Calculated properties

SiH4 adsorbed on Si-terminated NiSi2(111) precovered with 1.7 PF3 per nm² (1.15 nm² cell) was studied in rev-vdW-DF2, where its Si-H bond length within the adsorbate equals 1.49 Å.